First-principles data

1. CoSi (cobalt monosilicide) [Pnma], (100)-oriented surface, d_slab = 5.3 Å: r2SCAN surface energy γ 2.67 J m-2
2. NbV2TiO8 [Pm]: AM05 mean density of states in a window of roughly ±0.4 eV centred on EF 0.404 states/eV per atom, spin polarization ratio near the Fermi energy 75.12 %, maximum local spin moment 0.895 μB
3. TiZr2S3Se3, Sc(Zr) (next to 3 S and 3 Se) in a sheet, site fraction 1/6: r2SCAN (remark: doubtful) workfunction 6.47 eV
4. Al5N4As [Cm], O(N) (site 1 of 2), site fraction 1/12: r2SCAN lattice parameter a 5.513 Å, b 17.27 Å, lattice constant c 3.124 Å, average distance from the dopant site to its 4 nearest neighbors 2.052 Å, volumetric strain based on volume per atom 1.262 %